First-principles data

We ran r2SCAN on kesterite MgCu2SnSe4 (+1.5% [110]/[001] shear strain) and found that its frequency of the lowest Γ-point optical mode (negative values denote imaginary frequencies) is 59.05 cm^-1.